Computed values

AsSe in P2₁/c; r2SCAN+D3(BJ); electron effective mass 0.61 m_0
Sc2S3 in Fddd, at 0.5 GPa; HSE06 (remark: doubtful); electron effective mass 0.45 m_0
In₂Al₅P₄As₃ in R3m; r²SCAN; electron effective mass 0.34 m_0
C₆H₁₄P₄O₄Te₂ in P1̄; HSE06+D3(BJ); electron effective mass 0.70 m_0
N in Immm, at 1.5 GPa; HSE06+D3; electron effective mass 1.68 m_0
ordered CdSe₀.₅S₀.₂₅Te₀.₂₅ in P1, P1 ordering, 80% unlike pairs; r²SCAN; electron effective mass 0.11 m_0
Ag₂CdSiS₃Te in Cm, biaxially strained by +2.4% in the (001) plane; r²SCAN; electron effective mass 0.18 m_0
MgZrO₃ in P4mm; r2SCAN+rVV10; electron effective mass 0.45 m_0
SbGaO₃ in R3m; r²SCAN; electron effective mass 0.36 m_0
RbBe4As3 in P4/mmm, on the lattice of CsBe4As3; HSE06; electron effective mass 0.38 m_0
Mg2GeO4 in I4/mmm, at 16 GPa; r²SCAN; electron effective mass 0.35 m_0
C₁₁H₂₀N₂Te₃ in P1; optPBE-vdW (remark: doubtful); electron effective mass 3.70 m_0